Calculated properties

crystal; system; functional; remark; adsorption energy relative to the isolated gas-phase atom (positive = exothermic) [eV]
a single Zn adatom on monolayer 1T-HfS2; unreacted with the surface; HSE06+D3(BJ)//r2SCAN+rVV10; the same calculation in r2SCAN+rVV10 missed its lab check; 0.38
Pt_1 on monolayer MoTe2; unreacted on the surface; rev-vdW-DF2; "the same calculation in r2SCAN+rVV10 missed its lab check; the program warned about an electronic state"; 3.51
a single Re adatom on bare θ-TaN(0001), ending in Ta; unreacted with the surface; PBEsol; the same calculation in r2SCAN+rVV10 missed its lab check; 7.62
single Re adatom on clean GaAs(110); unreacted on the surface; r2SCAN+rVV10; this method missed its lab check; 3.83